Task: estimate the r2SCAN+D3(BJ) result for a Cl-for-S substitution in hexagonal ZrSSe (space group P6_3mc) (1 in 8) (remark: doubtful: the moment doesn't fit the electron count, so bands are partly filled on this k-mesh).
Answer: net μ_spin per cell 0.761 μB and largest single-site spin moment (m_max) 0.123 μB

Task: estimate the r2SCAN result for an Al-for-Ge substitution (site 1 of 3) in triclinic SrGe2O5 (space group P-1) (1 in 8).
Answer: net μ_spin per cell 1 μB and largest single-site spin moment (m_max) 0.292 μB

Task: estimate the r2SCAN result for a neutral Ga vacancy (site 5 of 5) in InGa5PSb5 (space group P3m1) (36-atom cell) (remark: doubtful: the moment doesn't fit the electron count, so bands are partly filled on this k-mesh).
Answer: net μ_spin per cell 0.769 μB and largest single-site spin moment (m_max) 0.099 μB

Q: What does r2SCAN give for a Ti-for-In substitution in tetragonal ZnIn2SnP4 (space group I-42m) (1 in 8)?
A: The net μ_spin per cell is 0.997 μB and the largest single-site spin moment (m_max) is 0.767 μB.